Simulation summary

According to DD-PBE0 on HSE06 geometries, Sc on Mg's site next to a vacancy of Mg in MgO in Fm-3m (charge +1, spin 1, about C2v symmetry, nucleus: Mg with 6 O at 2.00 to 2.23 Å, 2.23 Å from the atom with the most spin, mean of 2 alike) (remark: HSE06, which gave the structure, may spread the hole too far) has a CQ(²⁵Mg) of 6.44 MHz and a spin density integrated over the atom's Voronoi cell of 0.009 electrons.
At the r2SCAN on HSE06 geometries level, magnesium replacing aluminum complexed with lithium replacing aluminum (Mg_Al–Li_Al) in wurtzite AlN in #186 (charge 0, spin 3/2, about Cs symmetry, nucleus: Mg with 4 N at 2.00 to 2.08 Å, part of the defect, 2.08 Å from the atom with the most spin) shows a CQ(²⁵Mg) of 11.1 MHz and a spin density integrated over the atom's Voronoi cell of 0.013 electrons.